Computed values

Compound & Case & Method & Remark & Result \\
\hline
Sn-doped InAlP$_2$ (P-4m2, 1.4×10²¹ cm⁻³, 12.5% of In sites substituted) & ordered alloy, periodically repeated neutral dopants, lattice constants fixed at the undoped r2SCAN values, no SOC & HSE06 on r2SCAN geometries & this method missed its lab check & m*$_e$,opt of the undoped host in the RBA at matched carrier density 0.438 m_e; ħω_p (unscreened, undoped host in the RBA, equal electron density) 2.07 eV \\
BAs (F-43m) with Mg on 3.12% of the B sites (1.1×10²¹ cm⁻³) & periodic array of neutral dopants, at the undoped r2SCAN lattice, no spin-orbit coupling & DFT-r2SCAN & the same calculation in HSE06 missed its lab check & optical effective mass of the undoped host at the same hole concentration in the rigid-band approximation 0.347 m_e; unscreened plasma energy of the undoped host in the rigid-band approximation at the same hole concentration 2.13 eV \\
Ta-doped 2H-MoTe$_2$ (P63/mmc) with 2% of Mo sites substituted (2.6×10²⁰ cm⁻³) & layered bulk, neutral dopants in a periodic supercell, undoped r2SCAN+rVV10 lattice parameters, without SOC & LAK on r2SCAN+rVV10 geometries & the same calculation in HSE06 missed its lab check; the sampled k-points may miss some valleys & optical mass of the pristine host at the same hole density with compensating jellium 1.14 m_e; unscreened plasma energy of the undoped host at the same hole concentration with a jellium background 0.561 eV \\
zinc-doped GaP (F-43m) with a dopant concentration of 3.9×10²⁰ atoms/cm³ (1.56% of the gallium replaced) & neutral dopants on a regular lattice, r2SCAN cell of the dopant-free crystal, SOC off & TASK on r2SCAN geometries & the same calculation in HSE06 missed its lab check & optical effective mass of the undoped host at the same hole concentration in the rigid-band approximation 0.423 m_e; unscreened plasma energy of the undoped host in the rigid-band approximation at the same hole concentration 1.12 eV \\
substitutionally doped 2H-MoSe$_2$ (P63/mmc, Sb on Se, site fraction 6.25%, N_Sb = 2.0×10²¹ cm⁻³) & layered bulk, neutral dopants in a periodic supercell, undoped r2SCAN+rVV10 lattice parameters, without SOC & TASK on r2SCAN+rVV10 geometries & the same calculation in HSE06 missed its lab check & optical effective mass of the undoped host at the same hole concentration in the rigid-band approximation 1.01 m_e; unscreened plasma energy of the undoped host in the rigid-band approximation at the same hole concentration 1.66 eV \\
heavily zinc-doped AlSb (F-43m, 1.1×10²¹ dopant atoms/cm³ on 6.25% of the aluminum sites) & non-SOC calculation, ordered array of charge-neutral dopants, undoped r2SCAN+rVV10 cell parameters & DFT-r2SCAN & the same calculation in HSE06 missed its lab check & optical effective mass of the undoped host at the same hole concentration in the rigid-band approximation 0.443 m_e; unscreened plasma energy of the undoped host in the rigid-band approximation at the same hole concentration 1.83 eV \\
heavily magnesium-doped SiGe (F-43m, 1.5×10²¹ dopant atoms/cm³ on 6.25% of the silicon sites) & ordered alloy, periodically repeated neutral dopants, lattice constants fixed at the undoped r2SCAN values, no SOC & DFT-r2SCAN & the same calculation in HSE06 missed its lab check & optical effective mass of the undoped host at the same hole concentration in the rigid-band approximation 0.390 m_e; unscreened plasma energy of the undoped host in the rigid-band approximation at the same hole concentration 3.22 eV \\
sulfur-doped BAs (F-43m) with a dopant concentration of 5.7×10²⁰ atoms/cm³ (1.56% of the arsenic replaced) & neutral dopants on a regular lattice, r2SCAN cell of the dopant-free crystal, SOC off & HSE06 on r2SCAN geometries & this method missed its lab check & m*$_e$,opt of the undoped host in the RBA at matched carrier density 0.325 m_e; ħω_p (unscreened, undoped host in the RBA, equal electron density) 1.56 eV \\
3C-SiC:B (F-43m, 1.56% of Si sites, [B] = 7.6×10²⁰ cm⁻³) & neutral dopants on a regular lattice, r2SCAN cell of the dopant-free crystal, SOC off & TASK on r2SCAN geometries & the same calculation in HSE06 missed its lab check & optical effective mass of the undoped host at the same hole concentration in the rigid-band approximation 0.654 m_e; unscreened plasma energy of the undoped host in the rigid-band approximation at the same hole concentration 1.26 eV \\
heavily doped Si (Fd-3m) with Be substituting for 0.781% of the host atoms (3.9×10²⁰ cm⁻³) & neutral dopants on a regular lattice, r2SCAN cell of the dopant-free crystal, SOC off & DFT-r2SCAN & the same calculation in HSE06 missed its lab check & optical effective mass of the undoped host at the same hole concentration in the rigid-band approximation 0.365 m_e; unscreened plasma energy of the undoped host in the rigid-band approximation at the same hole concentration 1.71 eV \\
heavily beryllium-doped BAs (F-43m, 1.1×10²¹ dopant atoms/cm³ on 3.12% of the boron sites) & neutral dopants on a regular lattice, r2SCAN cell of the dopant-free crystal, SOC off & TASK on r2SCAN geometries & the same calculation in HSE06 missed its lab check & optical effective mass of the undoped host at the same hole concentration in the rigid-band approximation 0.311 m_e; unscreened plasma energy of the undoped host in the rigid-band approximation at the same hole concentration 2.25 eV \\
cubic BN (F-43m) with Ge on 1.56% of the B sites (1.3×10²¹ cm⁻³) & periodic array of neutral dopants, at the undoped r2SCAN lattice, no spin-orbit coupling & DFT-r2SCAN & the same calculation in HSE06 missed its lab check & m*$_e$,opt of the undoped host in the RBA at matched carrier density 0.417 m_e; ħω_p (unscreened, undoped host in the RBA, equal electron density) 2.10 eV \\
Si$_3$Ge (P-4m2) with a substitutional Bi concentration of 3.8×10²⁰/cm³ (3.12% of Ge lattice sites) & ordered alloy, periodically repeated neutral dopants, lattice constants fixed at the undoped r2SCAN values, no SOC & TASK on r2SCAN geometries & the same calculation in HSE06 missed its lab check & m*$_e$,opt of the undoped host in the RBA at matched carrier density 0.433 m_e; ħω_p (unscreened, undoped host in the RBA, equal electron density) 1.10 eV \\
zinc-doped AlSb (F-43m) with a dopant concentration of 2.7×10²⁰ atoms/cm³ (1.56% of the aluminum replaced) & non-SOC calculation, ordered array of charge-neutral dopants, undoped r2SCAN+rVV10 cell parameters & TASK on r2SCAN geometries & the same calculation in HSE06 missed its lab check & optical effective mass of the undoped host at the same hole concentration in the rigid-band approximation 0.394 m_e; unscreened plasma energy of the undoped host in the rigid-band approximation at the same hole concentration 0.967 eV \\
SiGe (F-43m) with Tl on 1.56% of the Si sites (3.7×10²⁰ cm⁻³) & ordered alloy, periodic array of neutral dopants, at the undoped r2SCAN lattice, no spin-orbit coupling & LAK on r2SCAN geometries & the same calculation in HSE06 missed its lab check & optical effective mass of the undoped host at the same hole concentration in the rigid-band approximation 0.314 m_e; unscreened plasma energy of the undoped host in the rigid-band approximation at the same hole concentration 1.27 eV \\
Be-doped InAlP$_2$ (P-4m2, 1.4×10²¹ cm⁻³, 12.5% of In sites substituted) & ordered alloy, periodically repeated neutral dopants, lattice constants fixed at the undoped r2SCAN values, no SOC & HSE06 on r2SCAN geometries & this method missed its lab check & optical effective mass of the undoped host at the same hole concentration in the rigid-band approximation 0.667 m_e; unscreened plasma energy of the undoped host in the rigid-band approximation at the same hole concentration 1.68 eV \\
Ta_Ti-doped TiO$_2$ anatase (I41/amd) at 6.25% Ti-site occupancy (1.8×10^21 cm^-3) & neutral dopants on a regular lattice, r2SCAN cell of the dopant-free crystal, SOC off & TASK on r2SCAN geometries & the same calculation in HSE06 missed its lab check & m*$_e$,opt of the undoped host in the RBA at matched carrier density 1.13 m_e; ħω_p (unscreened, undoped host in the RBA, equal electron density) 1.50 eV \\
2H-MoS2 (P63/mmc) with N on 1.56% of the S sites (5.8×10²⁰ cm⁻³) & bulk layered crystal, periodic array of neutral dopants, at the undoped r2SCAN+rVV10 lattice, no spin-orbit coupling & r2SCAN on r2SCAN+rVV10 geometries & the same calculation in HSE06 missed its lab check & optical effective mass of the undoped host at the same hole concentration in the rigid-band approximation 0.845 m_e; unscreened plasma energy of the undoped host in the rigid-band approximation at the same hole concentration 0.970 eV \\
substitutionally doped 2H-WSe$_2$ (P63/mmc, Sb on Se, site fraction 6.25%, N_Sb = 2.0×10²¹ cm⁻³) & layered bulk, neutral dopants in a periodic supercell, undoped r2SCAN+rVV10 lattice parameters, without SOC & LAK on r2SCAN+rVV10 geometries & the same calculation in HSE06 missed its lab check; the sampled k-points may miss some valleys & optical mass of the pristine host at the same hole density with compensating jellium 0.886 m_e; unscreened plasma energy of the undoped host at the same hole concentration with a jellium background 1.77 eV \\
heavily selenium-doped AlAs (F-43m, 1.4×10²¹ dopant atoms/cm³ on 6.25% of the arsenic sites) & neutral dopants on a regular lattice, r2SCAN cell of the dopant-free crystal, SOC off & LAK on r2SCAN geometries & the same calculation in HSE06 missed its lab check & m*$_e$,opt of the undoped host in the RBA at matched carrier density 0.461 m_e; ħω_p (unscreened, undoped host in the RBA, equal electron density) 2.02 eV \\
substitutionally doped 2H-WS$_2$ (P63/mmc, Cl on S, site fraction 6.25%, N_Cl = 2.3×10²¹ cm⁻³) & no SOC, bulk layered, periodic neutral dopants at the undoped r2SCAN+rVV10 lattice constants, 3m site & r2SCAN on r2SCAN+rVV10 geometries & the same calculation in HSE06 missed its lab check; another form is close in energy, and other methods may prefer it & m*$_e$,opt of the undoped host in the RBA at matched carrier density 0.644 m_e; ħω_p (unscreened, undoped host in the RBA, equal electron density) 2.22 eV \\
GaAlAs$_2$ (P-4m2) with a substitutional Si concentration of 3.4×10²⁰/cm³ (3.12% of Ga lattice sites) & ordered alloy, periodically repeated neutral dopants, lattice constants fixed at the undoped r2SCAN values, no SOC & TASK on r2SCAN geometries & the same calculation in HSE06 missed its lab check & m*$_e$,opt of the undoped host in the RBA at matched carrier density 0.281 m_e; ħω_p (unscreened, undoped host in the RBA, equal electron density) 1.30 eV \\
vanadium-doped SiGe (F-43m) with a dopant concentration of 7.3×10²⁰ atoms/cm³ (3.12% of the silicon replaced) & ordered alloy, periodically repeated neutral dopants, lattice constants fixed at the undoped r2SCAN values, no SOC & HSE06 on r2SCAN geometries & this method missed its lab check & optical effective mass of the undoped host at the same hole concentration in the rigid-band approximation 0.323 m_e; unscreened plasma energy of the undoped host in the rigid-band approximation at the same hole concentration 1.77 eV \\